Simulation summary

(001)-oriented orthorhombic ordered Rb0.5Li0.5Br surface [Immm, #71], slab thickness = 7.7 Å by r2SCAN => electron affinity 1.81 eV
(110)-oriented tetragonal ordered Ba0.25Sr0.75S surface [P4/mmm, #123], slab thickness = 9.1 Å by HSE06 => electron affinity 1.57 eV
(100)-oriented tetragonal ordered In0.8Ga0.2P surface [I-4, #82], slab thickness = 13.7 Å by optB88-vdW => electron affinity 3.44 eV
(010)-oriented monoclinic YSeO3F surface [P21/m, #11], slab thickness = 7.0 Å by rev-vdW-DF2 => electron affinity 2.48 eV